First-principles data

LDA gives ordered Hf0.5Zr0.5Cl4 (space group P2, no. 3) a volume per atom of 24 Å³/atom.
PET-MAD-S 1.6 (machine-learned potential) gives ordered Ga0.4Al0.6Sb (space group C2, no. 5) a volume per atom of 29 Å³/atom.
LDA predicts that Ga6PNAs4 (space group Cm, no. 8) has a volume per atom of 20 Å³/atom.
r2SCAN predicts that HfTe2 (space group Fd-3m, no. 227) has a volume per atom of 32 Å³/atom.
PBEsol gives FeCoB2 (space group Pmc2_1, no. 26) a volume per atom of 8 Å³/atom.
MACE-MPA-0+D3(BJ) (machine-learned potential) predicts that NaLaZr2O6 (space group I-42m, no. 121) has a volume per atom of 14 Å³/atom.
PET-MAD-S 1.6+D3(BJ) (machine-learned potential) predicts that NbO2 (space group I41/a) has a volume per atom of 12 Å³/atom.
PBEsol gives TaWN2 (space group P3m1) a volume per atom of 12 Å³/atom.